Relaxed structures from a DFT study of NH2 adsorbed on bare 4H-SiC(11-20)

They can include metastable forms and reference structures, such as a clean host or a free molecule. Learned potentials proposed many of the starting structures, and made any amorphous part.

A slab (C56H2NSi56, net moment 1 μB), relaxed in r2SCAN+rVV10 with the first 48 atoms held:
115
Lattice="10.6518 0 0 0 10.0683 0 0 0 26" pbc="T T F"
C 5.322 3.176 5
C 10.648 3.176 5
C 0.009 8.21 5
C 5.334 8.21 5
C 3.58 0.685 5.093
C 8.906 0.686 5.093
C 1.751 5.72 5.093
C 7.077 5.72 5.093
Si 0.177 4.915 5.233
Si 5.503 4.915 5.233
Si 5.154 9.95 5.233
Si 10.48 9.95 5.233
Si 3.742 2.418 5.278
Si 9.068 2.418 5.278
Si 1.589 7.452 5.278
Si 6.915 7.453 5.278
Si 2.654 0.008 6.533
Si 7.98 0.009 6.532
C 0.896 0.635 6.545
C 6.222 0.635 6.545
Si 0.884 2.519 6.497
Si 6.21 2.519 6.497
Si 2.677 5.043 6.533
Si 8.003 5.043 6.533
C 4.435 5.669 6.545
C 9.761 5.669 6.545
Si 4.447 7.553 6.497
Si 9.773 7.553 6.497
C 2.646 3.164 6.559
C 7.971 3.164 6.558
C 2.685 8.198 6.559
C 8.011 8.198 6.559
C 3.536 0.614 8.109
C 8.862 0.615 8.109
Si 3.553 2.506 8.117
Si 8.879 2.507 8.117
C 0.009 3.133 8.095
C 5.335 3.133 8.095
Si 0.018 5.021 8.114
Si 5.344 5.021 8.114
C 1.795 5.648 8.109
C 7.121 5.649 8.109
Si 1.778 7.54 8.117
Si 7.104 7.542 8.118
C 5.322 8.167 8.096
C 10.648 8.167 8.095
Si 5.313 10.055 8.114
Si 10.639 10.055 8.114
Si 7.993 0 9.649
C 0.882 0.614 9.649
C 6.213 0.616 9.644
Si 0.88 2.506 9.646
Si 6.209 2.511 9.644
C 2.657 3.142 9.645
C 7.985 3.143 9.644
Si 2.669 5.026 9.644
Si 7.994 5.029 9.644
C 4.444 5.651 9.645
C 9.772 5.652 9.647
Si 4.448 7.546 9.643
Si 9.773 7.547 9.639
C 2.673 8.177 9.643
C 7.998 8.179 9.646
Si 2.658 10.067 9.646
Si 10.648 0.005 11.212
C 3.536 0.611 11.182
C 8.866 0.615 11.181
Si 3.55 2.502 11.172
Si 8.876 2.504 11.176
C 0.007 3.129 11.198
C 5.33 3.132 11.192
Si 0.02 5.013 11.174
Si 5.343 5.018 11.173
C 1.795 5.645 11.184
C 7.118 5.651 11.179
Si 1.782 7.537 11.166
Si 7.101 7.543 11.17
C 0.009 8.177 11.181
C 5.321 8.169 11.191
Si 5.315 10.059 11.176
C 6.234 0.634 12.739
C 2.64 3.155 12.734
C 7.964 3.169 12.721
C 4.434 5.667 12.746
C 9.756 5.681 12.743
Si 9.758 7.559 12.726
C 2.691 8.199 12.722
C 8.011 8.204 12.731
Si 2.637 0.019 12.761
Si 8.006 0.025 12.773
C 0.876 0.61 12.766
Si 0.874 2.495 12.802
Si 6.21 2.518 12.788
Si 2.681 5.028 12.754
Si 7.998 5.041 12.753
Si 4.455 7.551 12.786
Si 3.747 2.415 14.009
Si 9.025 2.415 14.034
Si 0.164 4.901 14.043
Si 1.65 7.424 14.011
Si 6.912 7.455 14.006
Si 5.167 9.953 14.046
Si 5.505 4.913 14.056
C 3.594 0.683 14.193
C 8.907 0.688 14.201
C 1.743 5.7 14.197
C 7.078 5.724 14.195
C 0.076 8.279 14.154
C 5.323 3.177 14.288
C 10.618 3.181 14.28
C 5.332 8.211 14.284
Si 10.595 0.042 14.398
N 0.676 0.438 15.889
H 1.648 0.182 16.008
H 0.561 1.403 16.174

A slab (C56H2NSi56, net moment 1 μB), relaxed in r2SCAN+rVV10 with the first 48 atoms held:
115
Lattice="10.6518 0 0 0 10.0683 0 0 0 26" pbc="T T F"
C 5.322 3.176 5
C 10.648 3.176 5
C 0.009 8.21 5
C 5.334 8.21 5
C 3.58 0.685 5.093
C 8.906 0.686 5.093
C 1.751 5.72 5.093
C 7.077 5.72 5.093
Si 0.177 4.915 5.233
Si 5.503 4.915 5.233
Si 5.154 9.95 5.233
Si 10.48 9.95 5.233
Si 3.742 2.418 5.278
Si 9.068 2.418 5.278
Si 1.589 7.452 5.278
Si 6.915 7.453 5.278
Si 2.654 0.008 6.533
Si 7.98 0.009 6.532
C 0.896 0.635 6.545
C 6.222 0.635 6.545
Si 0.884 2.519 6.497
Si 6.21 2.519 6.497
Si 2.677 5.043 6.533
Si 8.003 5.043 6.533
C 4.435 5.669 6.545
C 9.761 5.669 6.545
Si 4.447 7.553 6.497
Si 9.773 7.553 6.497
C 2.646 3.164 6.559
C 7.971 3.164 6.558
C 2.685 8.198 6.559
C 8.011 8.198 6.559
C 3.536 0.614 8.109
C 8.862 0.615 8.109
Si 3.553 2.506 8.117
Si 8.879 2.507 8.117
C 0.009 3.133 8.095
C 5.335 3.133 8.095
Si 0.018 5.021 8.114
Si 5.344 5.021 8.114
C 1.795 5.648 8.109
C 7.121 5.649 8.109
Si 1.778 7.54 8.117
Si 7.104 7.542 8.118
C 5.322 8.167 8.096
C 10.648 8.167 8.095
Si 5.313 10.055 8.114
Si 10.639 10.055 8.114
Si 7.984 -0.001 9.646
C 0.887 0.616 9.644
C 6.208 0.614 9.649
Si 0.883 2.511 9.644
Si 6.206 2.506 9.646
C 2.659 3.143 9.644
C 7.983 3.142 9.645
Si 2.668 5.028 9.644
Si 7.994 5.027 9.644
C 4.446 5.651 9.647
C 9.77 5.651 9.645
Si 4.447 7.547 9.639
Si 9.774 7.546 9.642
C 2.672 8.178 9.645
C 7.999 8.178 9.644
Si 2.667 10.067 9.649
Si 5.322 0.005 11.212
C 3.54 0.615 11.181
C 8.862 0.612 11.182
Si 3.551 2.504 11.176
Si 8.876 2.502 11.172
C 0.004 3.132 11.192
C 5.333 3.129 11.198
Si 0.017 5.018 11.173
Si 5.345 5.013 11.174
C 7.12 5.645 11.184
C 1.792 5.651 11.178
Si 1.775 7.543 11.17
Si 7.108 7.537 11.166
C 5.334 8.177 11.181
C 10.647 8.168 11.191
Si 10.641 10.059 11.176
C 0.908 0.634 12.74
C 2.638 3.168 12.721
C 7.966 3.155 12.734
C 4.43 5.681 12.743
C 9.76 5.667 12.746
Si 4.432 7.559 12.726
C 2.685 8.204 12.73
C 8.017 8.199 12.722
Si 2.68 0.024 12.773
Si 7.963 0.019 12.761
C 6.202 0.61 12.766
Si 0.884 2.518 12.788
Si 6.2 2.495 12.802
Si 2.673 5.041 12.753
Si 8.007 5.028 12.754
Si 9.78 7.551 12.786
Si 3.699 2.415 14.034
Si 9.072 2.415 14.009
Si 5.489 4.901 14.043
Si 6.976 7.424 14.011
Si 1.586 7.455 14.006
Si 10.492 9.953 14.046
Si 0.179 4.913 14.056
C 3.581 0.688 14.202
C 8.919 0.683 14.193
C 1.752 5.723 14.195
C 7.069 5.7 14.197
C 5.402 8.279 14.153
C 5.292 3.181 14.28
C 10.649 3.177 14.288
C 0.006 8.211 14.284
Si 5.269 0.042 14.398
N 6.004 0.437 15.888
H 6.981 0.191 15.994
H 5.881 1.398 16.179

A slab (C56H2NSi56, net moment 1 μB), relaxed in r2SCAN+rVV10 with the first 48 atoms held:
115
Lattice="10.6518 0 0 0 10.0683 0 0 0 26" pbc="T T F"
C 5.322 3.176 5
C 10.648 3.176 5
C 0.009 8.21 5
C 5.334 8.21 5
C 3.58 0.685 5.093
C 8.906 0.686 5.093
C 1.751 5.72 5.093
C 7.077 5.72 5.093
Si 0.177 4.915 5.233
Si 5.503 4.915 5.233
Si 5.154 9.95 5.233
Si 10.48 9.95 5.233
Si 3.742 2.418 5.278
Si 9.068 2.418 5.278
Si 1.589 7.452 5.278
Si 6.915 7.453 5.278
Si 2.654 0.008 6.533
Si 7.98 0.009 6.532
C 0.896 0.635 6.545
C 6.222 0.635 6.545
Si 0.884 2.519 6.497
Si 6.21 2.519 6.497
Si 2.677 5.043 6.533
Si 8.003 5.043 6.533
C 4.435 5.669 6.545
C 9.761 5.669 6.545
Si 4.447 7.553 6.497
Si 9.773 7.553 6.497
C 2.646 3.164 6.559
C 7.971 3.164 6.558
C 2.685 8.198 6.559
C 8.011 8.198 6.559
C 3.536 0.614 8.109
C 8.862 0.615 8.109
Si 3.553 2.506 8.117
Si 8.879 2.507 8.117
C 0.009 3.133 8.095
C 5.335 3.133 8.095
Si 0.018 5.021 8.114
Si 5.344 5.021 8.114
C 1.795 5.648 8.109
C 7.121 5.649 8.109
Si 1.778 7.54 8.117
Si 7.104 7.542 8.118
C 5.322 8.167 8.096
C 10.648 8.167 8.095
Si 5.313 10.055 8.114
Si 10.639 10.055 8.114
Si 7.982 0.002 9.647
C 0.885 0.616 9.646
Si 0.882 2.511 9.647
C 2.66 3.141 9.65
C 7.982 3.142 9.646
Si 2.672 5.026 9.642
Si 7.993 5.025 9.642
C 4.45 5.648 9.64
C 9.769 5.65 9.642
Si 4.449 7.544 9.632
Si 9.773 7.544 9.636
C 2.674 8.179 9.644
C 8 8.18 9.637
Si 2.667 0.001 9.652
C 6.206 0.616 9.656
Si 6.204 2.508 9.657
Si 7.109 7.534 11.15
Si 5.317 0.014 11.221
C 3.537 0.617 11.189
C 8.852 0.614 11.186
Si 3.55 2.506 11.19
Si 8.865 2.502 11.178
C -0.001 3.129 11.196
C 5.334 3.12 11.218
Si 0.018 5.014 11.168
Si 5.342 5.005 11.178
C 1.791 5.647 11.175
C 7.12 5.644 11.179
Si 1.771 7.539 11.16
C 5.342 8.19 11.173
C 10.646 8.17 11.184
Si 10.634 10.061 11.176
C 0.899 0.632 12.742
C 7.955 3.145 12.742
C 2.638 3.155 12.743
Si 2.684 5.032 12.743
Si 8.008 5.018 12.748
C 4.431 5.675 12.688
C 9.765 5.664 12.733
Si 4.428 7.532 12.65
C 2.688 8.208 12.725
C 8.014 8.217 12.694
Si 2.673 0.027 12.774
Si 7.958 0.032 12.771
C 6.179 0.589 12.82
Si 0.881 2.517 12.794
Si 9.773 7.549 12.765
Si 6.169 2.53 12.874
Si 9.063 2.42 14.02
Si 0.179 4.915 14.05
Si 7.037 7.403 13.971
Si 1.56 7.456 13.97
Si 10.479 9.955 14.044
Si 3.71 2.429 14.086
C 3.573 0.678 14.22
C 8.912 0.686 14.205
Si 5.417 5.088 14.178
C 1.76 5.73 14.194
C 7.115 5.69 14.18
C 10.644 3.18 14.295
C 5.257 3.287 14.334
C 5.317 8.01 14.296
C 10.64 8.208 14.269
Si 5.226 10.001 14.397
N 4.798 6.911 15.236
H 3.781 6.923 15.341
H 5.205 6.999 16.166
